PBEsol predicts that Ag<sub>3</sub>CuIn<sub>2</sub> (Pm, No. 6) (remark: without LO-TO splitting) has an ω<sub>max</sub>(Γ) of 180 cm⁻¹. r2SCAN gives MgCd2S2Se (Imm2) (remark: without LO-TO splitting) an ω<sub>max</sub>(Γ) of 333 cm⁻¹. r2SCAN predicts that Ti<sub>2</sub>BN (Cmcm, No. 63) (+2.25% shear strain between [100] and [010]) (remark: without LO-TO splitting) has an ω<sub>max</sub>(Γ) of 808 cm⁻¹. PET-OMat-S (machine-learned potential) predicts that Sr<sub>2</sub>Rh<sub>2</sub>GeSi (P4mm, No. 99) (remark: without LO-TO splitting) has an ω<sub>max</sub>(Γ) of 338 cm⁻¹. PET-OMat-S (machine-learned potential) gives wurtzite BeS (P63mc) (at 1.5 GPa) (remark: without LO-TO splitting) an ω<sub>max</sub>(Γ) of 613 cm⁻¹. PBEsol gives LaCu<sub>3</sub>Al<sub>2</sub> (P6/mmm, No. 191) (remark: without LO-TO splitting) an ω<sub>max</sub>(Γ) of 319 cm⁻¹. HSE06 predicts that Cd<sub>3</sub>ZnS<sub>3</sub>Te (Pm, No. 6) (+1% biaxial strain in the (010) plane, other dimensions held) (remark: without LO-TO splitting) has an ω<sub>max</sub>(Γ) of 285 cm⁻¹. PBEsol gives MgAl<sub>4</sub>As<sub>4</sub>Se (R3m, No. 160) (remark: without LO-TO splitting) an ω<sub>max</sub>(Γ) of 378 cm⁻¹. r2SCAN gives Ga<sub>4</sub>AlN<sub>3</sub>Sb<sub>2</sub> (R3m, No. 160) (remark: without LO-TO splitting) an ω<sub>max</sub>(Γ) of 759 cm⁻¹. HSE12s gives NiAs-type aluminum phosphide (at 2 GPa) (remark: without LO-TO splitting) an ω<sub>max</sub>(Γ) of 476 cm⁻¹. r2SCAN gives vanadium diboride (VB<sub>2</sub>) (R-3m, No. 166) (+1.6% uniaxial strain along [0001]) (remark: without LO-TO splitting) an ω<sub>max</sub>(Γ) of 996 cm⁻¹. LDA predicts that NbSn3S8 (P-3m1) (remark: without LO-TO splitting) has an ω<sub>max</sub>(Γ) of 339 cm⁻¹. PET-OMAD-S (machine-learned potential) predicts that InAl<sub>2</sub>GaP<sub>2</sub>Sb<sub>2</sub> (Pm, No. 6) (remark: without LO-TO splitting) has an ω<sub>max</sub>(Γ) of 424 cm⁻¹. PBEsol gives CuAlSTe (Cc, No. 9) (+2% biaxial strain in the (001) plane) (remark: without LO-TO splitting) an ω<sub>max</sub>(Γ) of 402 cm⁻¹. r2SCAN gives ZrGeSb (P4/nmm, No. 129) (+1% uniaxial strain along [001]) (remark: without LO-TO splitting) an ω<sub>max</sub>(Γ) of 210 cm⁻¹. PBEsol predicts that rutile tin dioxide (remark: without LO-TO splitting) has an ω<sub>max</sub>(Γ) of 733 cm⁻¹. Measurements on it find a highest zone-centre phonon of 776 cm⁻¹ (rutile, B2g Raman). HSE06 gives MgBeZn2Te4 (R3m) (-2.4% biaxial strain in the (10-10) plane, other dimensions held) (remark: without LO-TO splitting) an ω<sub>max</sub>(Γ) of 498 cm⁻¹. PBEsol predicts that CrSnO2 (P63/mmc) (remark: without LO-TO splitting) has an ω<sub>max</sub>(Γ) of 551 cm⁻¹. PBEsol gives Ta<sub>3</sub>Ti<sub>3</sub>CN<sub>2</sub> (P3m1, No. 156) (remark: without LO-TO splitting) an ω<sub>max</sub>(Γ) of 653 cm⁻¹. PBEsol predicts that tetragonal KNaCd₂Bi₂ (P4mm, no. 99) (remark: without LO-TO splitting) has an ω<sub>max</sub>(Γ) of 134 cm⁻¹. r2SCAN+D3(BJ)-ATM predicts that Y3Ga2InN6 (C2/m) (remark: without LO-TO splitting) has an ω<sub>max</sub>(Γ) of 675 cm⁻¹. MACE-MPA-0 (machine-learned potential) predicts that LiLa2NbO6 (R3) (remark: without LO-TO splitting) has an ω<sub>max</sub>(Γ) of 706 cm⁻¹. LDA predicts that ZnBiBr (Cmcm) (remark: without LO-TO splitting) has an ω<sub>max</sub>(Γ) of 198 cm⁻¹. r2SCAN gives InGa<sub>2</sub>Al<sub>3</sub>As<sub>6</sub> (P3m1, No. 156) (on the lattice of InGa2Al3P6) (remark: without LO-TO splitting) an ω<sub>max</sub>(Γ) of 430 cm⁻¹.